DFT results

Q: What does LAK on r²SCAN+rVV10 geometries give for 2H-phase WSe₂ (P63/mmc) with 4.17% Tc-for-W substitution (dopant concentration 6.7×10²⁰ cm⁻³) (bulk vdW solid, neutral dopant array, undoped-host lattice parameters from r2SCAN+rVV10, site point group mm2, SOC off) (remark: not checked against measurements; another form is close in energy, and other methods may prefer it)?
A: The VBM shift upon doping, with host-core alignment is -0.045 eV, the retained spectral weight at the valence band maximum (VBM) is 92 %, the Tc share of the VB edge is 5.7 %, the valence band edge spin splitting (minority minus majority) is 0.057 eV, the doping-induced conduction band edge shift (aligned at the host cores) is -0.020 eV and the unfolded weight at the conduction band edge Ec is 85 %.

Q: What does harmonic transition-state theory on optB88-vdW//rev-vdW-DF2 give for the reaction NiCp(NO)* → Ni(NO)* + (Cp)* on Ni-terminated δ-Ni2Si(100) (axes b < a < c) precovered with 3.8 Cl per nm² (supercell area of 1.05 nm²) (remark: the same calculation in rev-vdW-DF2 missed its lab check on clean surfaces' barriers; the layer rearranges into a higher form than its reference, and a lower one may exist; an adsorbate's ring lies on the surface, and has nearly left its metal; the barrier may be too high, as the path starts above the reactants' lowest state; may be too fast, as any rise to the separated fragments isn't counted)?
A: The 200 °C forward rate constant, log10(k/s⁻¹) is 1.2, the 300 °C forward rate constant, log10(k/s⁻¹) is 3.4 and the 400 °C forward rate constant, log10(k/s⁻¹) is 5.0.

Q: What does HSE06 hybrid DFT give for the Ge_Si–C_Si center in beta-silicon nitride (P6₃/m) (total spin moment of 1 μB in the +1 charge state and 0 μB in the 0 charge state, with a metastable structure in the 0 charge state)?
A: The configuration-coordinate difference ΔQ between the q = +1 and q = 0 equilibrium geometries is 4.00 amu^½ Å and the maximum atomic displacement between charge states +1 and 0 is 0.68 Å.

Task: estimate the ωB97M-V//ωB97X-D3(BJ) result for removal of a neutral NiPr₂ fragment from SeH(NiPr₂)⁺ in vacuum to leave SeH⁺ (remark: not checked against measurements; the ion is at best metastable).
Answer: D(0 K) 4.42 eV